N12-SX predicts that Ca2Pb4Te2Se3S (Pmmm) has a median optical transition energy of 3.581 eV. DD-RSH-CAM predicts that zinc at the boron position in B2 Li3 O6 Sc1 (#14) (sublattice concentration 1/8) (remark: doubtful) has a calculated largest energy gap near the Fermi level of 4.532 eV. HSE gives a MgZr3Pt2PdIn2(010) slab (#38) (6.5 Å film) a calculated E_gap of 0.0 eV. PET-OMat-S (machine-learned potential) gives Y4Ga2N (#139) a C44 of 15.45 GPa, a νH of 0.325, a longitudinal sound velocity vl (polycrystalline) of 4.621 km s⁻¹, a polycrystalline shear wave velocity of 2.353 km s⁻¹ and an elastic Debye temperature θD of 274.4 K. GGA-PBEsol gives the Zr_{Ti}^0 defect in ZrTi2PdO (#140) (30-atom cell) a DOS within ~0.4 eV of EF of 0.788 states/eV per atom. r²SCAN predicts that a RhPdGa(100) slab (#107) (11.6 Å film) has a mean nearest-neighbour distance of 2.504 Å, a height difference between the highest and lowest nuclei in the film of 10.08 Å and a minimum interatomic distance of 2.448 Å. GGA-PBEsol gives MnSn2SbO8 (#65) a DOS within ~0.4 eV of EF of 0.163 states/eV per atom, a spin polarization near the Fermi level of 88.58 % and a maximum atom-resolved spin moment of 3.357 Bohr magnetons. GGA-PBEsol predicts that the P_{O} defect (next to 1 Mg and 3 Ti) in karrooite (MgTi2O5) (1 in 30) has a total spin magnetic moment of the cell of 1 Bohr magnetons and a maximum atom-resolved spin moment of 0.408 Bohr magnetons. MACE-MPA-0 (machine-learned potential) gives a Sr3Mg2Au3Sn(010) slab (#38) (20.2 Å film) a surface energy σ of 0.7 J/m². SG4 predicts that the B_{Si} defect (site 3 of 5) in ordered Sn0.1875Si0.3125Ge0.5 (#6) (1 in 10) has a calculated highest occupied to lowest unoccupied eigenvalue gap of 0.000 eV. EAM (force field) gives AuCu5 (#65) a V/N of 13 Å³/atom. WC predicts that an arsenopyrite-type FeAsTe(110) slab (8.2 Å film) (remark: doubtful: it includes the strain energy of another functional's geometry) has a surface energy σ of 1.7 J/m². DFT-LDA predicts that the Ti_{In} defect in β-InSe (1 in 16) (remark: doubtful: the moment doesn't fit the electron count, so bands are partly filled on this k-mesh) has a total spin magnetic moment of the cell of 0.875 Bohr magnetons and a maximum atom-resolved spin moment of 0.769 Bohr magnetons. HSEsol gives an atomically thin sheet of ordered MoS0.5SeTe0.5 (#12) (2 layers) a VBM depth below vacuum of 6.1 eV. PBEsol+D3 predicts that a neutral Si-on-Ge antisite (site 5 of 5) in SiGe5N8 (Pm) (28-atom cell) has a calculated largest energy gap near the Fermi level of 2.521 eV and a calculated highest occupied to lowest unoccupied eigenvalue gap of 2.521 eV. HSE gives a Nb2WMo6(100) slab (#12) (12.1 Å film) a DOS within ~0.2 eV of EF of 0.484 states/eV per atom. GGA-PBEsol predicts that the P_{O} defect (site 3 of 4) in CaZrTi2O7 (#5) (1 in 21) has a calculated highest occupied to lowest unoccupied eigenvalue gap of 0.714 eV. HISS+SOC gives K2HOBr (#11) a calculated min. direct gap of 5.749 eV. r2SCAN-L predicts that BaSr2Ag3O6 (C2/m) has a DOS within ~0.4 eV of EF of 0.177 states/eV per atom. HSE06+D3(BJ) predicts that Sb substituting for S (site 2 of 7) in Ta3WS7Se (Cm) (1 in 21) (remark: doubtful: the cell isn't fully relaxed) has a ΔE_sub of 2.5 eV. optPBE-vdW gives the Co_{Pt} defect in PtPdCuSn (#119) (1 in 8) a DOS within ~0.4 eV of EF of 0.390 states/eV per atom. SG4 predicts that a BaMgPtGe2(100) slab (#119) (6.6 Å film) (remark: doubtful: it includes the strain energy of another functional's geometry) has a surface energy σ of 1.0 J/m². GGA-PBEsol predicts that La2Au4GaGe3 (P-4m2) has a DOS within ~0.4 eV of EF of 0.364 states/eV per atom. vdW-DF2 gives a Ti3Ni(001) slab (#63) (8.2 Å film) an E_vac − EF of 4.2 eV. HSE gives a Ca2IrPdZn(100) slab (#44) (4.2 Å film) an E_vac − EF of 3.1 eV. MS-B86bl predicts that the Zr_{Sc} defect (site 3 of 3) in Y2Sc3In2N7 (#160) (1 in 9) (remark: doubtful: it includes the strain energy of another functional's geometry) has a ΔE_sub of 0.2 eV. HSE predicts that As substituting for Ti (site 2 of 2) in D024 TiPd3 (P63/mmc) (8.33% As) (remark: doubtful: the average over energy may be far from the value at the Fermi level itself, and can even change the other way) has a DOS within ~0.4 eV of EF of 0.252 states/eV per atom. vdW-DF-C09 predicts that ilmenite MgSnO3 has a V/N of 12 Å³/atom. HSE predicts that a PtAuAg2(110) slab (#25) (6.9 Å film) (remark: doubtful: it includes the strain energy of another functional's geometry) has a surface energy σ of 0.9 J/m². rev-vdW-DF2 predicts that Zr substituting for Hf in HfNb3WC5 (R3m) (1 in 4) (remark: doubtful: the cells may differ in a second way, such as a distortion that only some of them made, so their differences needn't come from the stated change) has a DOS within ~0.4 eV of EF of 0.335 states/eV per atom. r2SCAN+SOC gives a TaWMo2(010) slab (#71) (11.2 Å film) an E_vac − EF of 4.7 eV. GGA-PBEsol predicts that the V_{Mg}^0 defect (8-fold site) in Sr2Mg6Zn3 (#157) (33-atom cell, from the pure elements) has an E_f of 0.7 eV.